Calculated properties

the Si-terminated C54-TiSi₂(111) surface with one Si atom at 4.4 Å depth replaced by Zn (indexed with a < b < c) was studied in BEEF-vdW on rescaled rev-vdW-DF2 geometries (remark: the same calculation in rev-vdW-DF2 missed its lab check on pure metals; the clean surface is partly reconstructed), where its substitution energy of Zn for Si relative to bulk Zn and bulk Si equals 0.95 eV.
Within r2SCAN+rVV10, Pt(MeCp)Me3 adsorbed on Si(111), with one H on each top Si atom (undissociated, 0.87 molecules/nm²) (remark: not checked against measurements) is found to have an adsorption energy E_ads (negative = exothermic) of -0.43 eV.
The reaction WCl4* + H2 → WHCl3* + HCl on a-Al₂O₃ (7.2 OH/nm²) bearing O-WCl₄* from O-H* + WCl₅ → O-WCl₄* + HCl (1.11 nm² supercell) was studied in ωB97M-V//r2SCAN+rVV10 (remark: not checked against measurements; one patch of a glass that a learned potential made; the precursor's own reaction is doubtful; the slab has a lower form), where its activation barrier relative to the adsorbed state equals 1.23 eV, its E_TS − E(separated reactants) equals 1.15 eV, its ΔE_rxn (separated reactants → adsorbed products) equals 0.37 eV, its ΔE, separated reactants → separated products equals 0.80 eV and its energy required to desorb the gaseous product equals 0.43 eV.
Within harmonic transition-state theory on RPBE//rev-vdW-DF2, MoO₂Cl₂* + Si* → MoO₂Cl* + SiCl* on Mo(110) (16.9 Si/nm² precoverage) (surface cell area 1.12 nm²) (remark: the surface itself rearranges) is found to have a log10 of the reverse reaction rate per site in s⁻¹ at unit coverages and 300 °C of -2.4.
Al-terminated Al₃Ti(110) slab carrying adsorbed Al(CH₃CH(CH₃)O)Cl₂ was studied in detailed balance with unit sticking on optB88-vdW//rev-vdW-DF2 (remark: the same calculation in rev-vdW-DF2 missed its lab check on binding energies), where its log10 k_des(200 °C) in s⁻¹ equals -10.0, its log10 k_des(300 °C) in s⁻¹ equals -5.1 and its log10 k_des(400 °C) in s⁻¹ equals -1.7.
gaseous ZrF(OH) (name: fluoro(hydroxo)zirconium) was studied in r2SCAN-D4//ωB97X-D3(BJ) (remark: the singlet is spin-contaminated, so the true gap may differ much; a ground state's spin is unsure), where its relative electronic energy of the singlet (triplet = 0) equals 0.10 eV.
Within r²SCAN, an In atom (with a share of the trapped electrons; neighbours O at 2.14, 2.18 and 2.22 Å; nearest metal In at 3.05 Å; 4.12 Å from the defect) at interstitial H (charge -1; as a hydroxyl; nearest metals Ga at 2.4 Å, Ga at 2.5 Å, Zn at 2.5 Å, Zn at 2.7 Å and In at 2.9 Å) in low-density a-InGaZnO₄ (ρ = 5.53 g/cm³) (remark: not checked against measurements; a learned potential made the glass; metals trap two of the electrons, and in HSE06 such forms are almost never as stable as charge +1; includes a lasting rearrangement of the glass; without the cell's charged background, about 0.2 eV higher per unit of positive charge; with the core hole its sign may differ) is found to have an initial-state ΔBE(In 1s) vs. the In mean in the defect-free film of 0.46 eV and a defect-induced initial-state shift in the In 1s binding energy of the same atom of 0.18 eV.
Al in place of Hf paired with a vacancy of O at the 180° domain wall on (010) in polar orthorhombic (Pca21) HfO2 (with the tetragonal pattern reversed and the polar layers in register, which is locally Pbca, charge +1, defect at (0, 0, 0) and (-0.25, -0.25, -0.25) of the non-polar parent's cell, 3-fold O site, one defect per 53 Å² of wall, wall moving with oxygen crossing the cation plane) was studied in PBEsol on r2SCAN+rVV10 geometries (remark: not checked against measurements), where its barrier to domain-wall motion in the defect-free reference, same wall area equals 0.806 eV.
Within rev-vdW-DF2, Cu lattice-matched in-plane to an Au(110) substrate (remark: the same calculation in r2SCAN+rVV10 missed its lab check on wetting; two layers have merged into one denser, buckled layer; a form with a torn or sheared substrate is lower) is found to have an energy cost per atom of growing monolayer 2 from strain-free bulk metal of 0.42 eV.
Within r²SCAN, an In atom (neighbours O at 2.05, 2.08, 2.11, 2.20 and 2.22 Å; H at 2.18 Å; nearest metal Ga at 3.23 Å; 2.18 Å from the defect) at interstitial H (charge 0; as H on metal; nearest metals In at 2.0 Å, In at 2.2 Å, Ga at 2.3 Å, In at 2.5 Å and In at 3.3 Å) in a-InGaZnO (In:Ga:Zn = 4:2:3) (remark: a learned potential made the glass; this form is never the stable one in HSE06) is found to have a s-orbital spin population in the atom's PAW sphere of -0.006 electrons, an α minus β p-electron population in the atom's PAW sphere of -0.007 electrons and a spin-up minus spin-down d occupation in the atom's PAW sphere of 0.002 electrons.
Within LDA, monoclinic (P21/c) HfO2 with B on 6.25% of the cation sites and compensating vacancies on 1.56% of the O sites (stress-free, one quasi-random Hf30B2O63 cell) (remark: not checked against measurements) is found to have a minimum pseudocubic lattice parameter of 5.054 Å, a middle pseudocubic lattice parameter of 5.097 Å and a maximum pseudocubic lattice parameter of 5.252 Å.
Within r²SCAN, an O atom (neighbours Ga at 1.83 Å (which has 4 O), Ga at 1.90 Å (4 O), Zn at 2.08 Å (4 O); 2.48 Å from the defect) at an O vacancy (charge +2; the missing O was bonded to 1 In, 2 Ga and 1 Zn; nearest metals Ga at 2.4 Å, Zn at 2.5 Å, In at 2.5 Å, Ga at 2.8 Å and Ga at 3.6 Å) in a-InGaZnO (In:Ga:Zn = 1:2:1) (remark: not checked against measurements; a learned potential made the glass; without the cell's charged background, about 0.2 eV higher per unit of positive charge; with the core hole its sign may differ) is found to have an initial-state ΔBE(O 1s) vs. the O mean in the defect-free film of 0.45 eV and a defect-induced initial-state shift in the O 1s binding energy of the same atom of 0.59 eV.
Within rev-vdW-DF2, the reaction dmbd* → CH3C(CH)C(CH2)CH3* + H* on Ru(0001) (dmbd: 2,3-dimethylbutadiene) (remark: not checked against measurements) is found to have an energy of reaction with all species adsorbed separately of -0.42 eV.
(benzene)(1,3-cyclohexadiene)ruthenium adsorbed on a full inhibitor layer of (dimethylamino)trimethylsilane (bound by SiMe3(NMe2) + H* → SiC3H9* + C2H7N; 0.7 per nm²) on model SiOCH: methylated a-SiO₂, 2.8 Si-CH₃ nm⁻², 1.4 OH nm⁻² (1.45 nm² supercell) was studied in transition-state theory on rev-vdW-DF2//r2SCAN+rVV10 (remark: not checked against measurements; one patch of a glass that a learned potential made; the slab may have a lower form; with estimated vibrations), where its decadic logarithm of the molecular desorption rate constant in s⁻¹ at 150 °C equals 12.4.
Al-Mo divacancy in Al8Mo3 (space group C2/m) (cell with β = 101°) was studied in RPBE (remark: the same calculation in r2SCAN missed its lab check on diffusion in compounds; uses lower magnetic states in which it wasn't relaxed), where its effective defect formation energy in the stoichiometric compound at 300 °C equals 2.81 eV.
Within r2SCAN+rVV10, w-AlN ((0001) thin film under +2% biaxial strain) (remark: not checked against measurements) is found to have a lattice constant a of 3.166 Å and a unit-cell dimension along the c axis of 4.914 Å.